* initially bare Si(100), with buckled dimers (p(2×2)), after adsorbing 3.4 HF per nm², removal of one surface atom as SiF4(g), 1.18 nm² cell: r2SCAN+rVV10 (remark: not checked against measurements; an upper bound) E_removal (easiest site found, any ligands from the surface) 5.01 eV
* initially bare Si0.5Ge0.5(100), with buckled dimers (p(2×2)), after adsorbing 3.3 F per nm², removal of one surface atom as GeF4(g), 1.23 nm² surface cell: RPBE//r2SCAN+rVV10 (remark: not checked against measurements; an upper bound; one random arrangement of the alloy) E_removal (easiest site found, any ligands from the surface) 6.59 eV